Computed values

| Crystal | Symmetry | Functional | Remark | Result |
|---|---|---|---|---|
| Cs₆SCl₂ | #58 | r²SCAN+rVV10 | - | size of the Cl NMR quadrupolar coupling CQ 0.419 MHz; highest NQR transition frequency for Cl 0.213 MHz |
| PbGaNbO5 | C2/c | DFT-r2SCAN | - | electron effective mass for density of states calculations 1.9 m_0; NC (300 K) 6.7e+19 per cm³; splitting between the lowest and second-lowest conduction bands 0.02 eV; hole effective mass mh* 0.74 m_0; density-of-states mass md* for holes 0.83 m_0; effective valence band density of states (300 K) 1.9e+19 per cm³ |
| Cr2TiTe6 | C2/m | r²SCAN+rVV10 | - | site-resolved magnetic moment (Cr) 2.97 Bohr magnetons; site-resolved magnetic moment (Ti) 0.08 Bohr magnetons |
| SmPdIn | #189 | DFT-r2SCAN | metallic, and in good metals electrons carry most of the heat | electronic contribution to the thermal conductivity at room temperature (Wiedemann–Franz law) 11 W/(m·K); K/μ 3.89; P-wave velocity VP 3.64 km/s; sound velocity vT (shear mode) 1.59 km/s; Debye velocity 1.80 km/s; θ_Debye 190 K; minimum lattice thermal conductivity 0.48 W/(m·K) |
| Cs2P2Se6 | Immm | r²SCAN+rVV10 | - | first-neighbor distance r(P–Se) 2.14 Å; first-neighbor distance r(Cs–Se) 3.73 Å |
| Y₂ZrS₅ | #62 | DFT-HSE06 | - | theoretical energy band gap 2.06 eV |
| NiIr₅ | #8 | DFT-r2SCAN | - | bulk modulus B 336 GPa |
| La₃IrBiO | #11 | r²SCAN+rVV10 | - | Bi-site Vzz 18.8 ×10²¹ V/m²; asymmetry parameter of the electric field gradient at Bi 0.34; size of the Bi NMR quadrupolar coupling CQ 192 MHz; highest NQR transition frequency for Bi 31.6 MHz; O-site Vzz -0.45 ×10²¹ V/m²; asymmetry parameter of the electric field gradient at O 0.60 |
| ErPtAs | #194 | DFT-r2SCAN | - | color coordinate L* 71; a* 3; colour coordinate b* 2; chroma C* 4 |
| Eu₆RuO₁₂ | #148 | DFT-r2SCAN | - | Ru-site Vzz 4.47 ×10²¹ V/m²; asymmetry parameter of the electric field gradient at Ru 0.00; size of the Ru NMR quadrupolar coupling CQ 49.7 MHz; highest NQR transition frequency for Ru 14.9 MHz |
| Tl₂Ag₂US₄ | #12 | r²SCAN shifted to the HSE06 gap | - | index of refraction at 589 nm along a principal axis tilted 5° from a 2.76; index of refraction at 589 nm almost perpendicular to the ab-plane 2.96; refractive index n along [010] at λ = 589 nm 2.98 |
| WMoTe₃Se | #187 | r²SCAN + SOC | - | r2SCAN band gap with spin-orbit coupling 0.00 eV |
| Ag2CdGeS4 | I-42m | DFT-r2SCAN | - | Ag-site Vzz -4.62 ×10²¹ V/m²; asymmetry parameter of the electric field gradient at Ag 0.00; Cd-site Vzz 7.69 ×10²¹ V/m²; asymmetry parameter of the electric field gradient at Cd 0.00; Ge-site Vzz -0.042 ×10²¹ V/m²; asymmetry parameter of the electric field gradient at Ge 0.00 |
| BiClF₈ | #2 | r²SCAN+rVV10 | - | effective electron mass at 24° to the [111̄] direction 1.4 m_0; effective electron mass at 12° to the [11̄0] direction 1.9 m_0; effective electron mass at 14° to the [111] direction 6.2 m_0 |
| CaRh₄As₂ | #136 | DFT-r2SCAN | - | first-neighbor distance r(Rh–As) 2.48 Å; first-neighbor distance r(Ca–As) 2.94 Å |
| Ti₂NbO₆ | #162 | r²SCAN+U | - | electron effective mass m* 1.30 m_0 |
| Sr₂Ag₄GeSb₃ | #115 | r²SCAN+rVV10 | - | N(EF) 0.24 per eV per atom |
| RbCrTe₂ | #160 | r²SCAN+rVV10 | - | effective mass of electrons in the (001) plane 0.34 m_0; effective electron mass in the c direction 0.67 m_0 |
| ScAl₃ | #194 | DFT-r2SCAN | metallic, and in good metals electrons carry most of the heat | electronic contribution to the thermal conductivity at room temperature (Wiedemann–Franz law) 67 W/(m·K); K/μ 1.25; P-wave velocity VP 7.90 km/s; sound velocity vT (shear mode) 4.92 km/s; Debye velocity 5.42 km/s; θ_Debye 627 K; minimum lattice thermal conductivity 1.5 W/(m·K) |
| MoAl6 | Cmcm | DFT-r2SCAN | - | N(EF) 0.37 per eV per atom |
| Ti2Se3 | C2/m | DFT-HSE06 | - | theoretical energy band gap 0.59 eV |
| YRuPtGe₂ | #119 | DFT-r2SCAN | - | formation energy -0.82 eV per atom |
| MgCrTi(PO₄)₃ | #161 | r²SCAN+U | - | Mg-site Vzz -1.03 ×10²¹ V/m²; asymmetry parameter of the electric field gradient at Mg 0.00; size of the Mg NMR quadrupolar coupling CQ 4.94 MHz; highest NQR transition frequency for Mg 1.48 MHz; Cr-site Vzz 0.62 ×10²¹ V/m²; asymmetry parameter of the electric field gradient at Cr 0.00 |
| Na₃NbF₇ | #8 | DFT-r2SCAN | - | average Bader volume of Na 8.4 Å3; average Bader volume of Nb 10.3 Å3; average Bader volume of F 15.5 Å3 |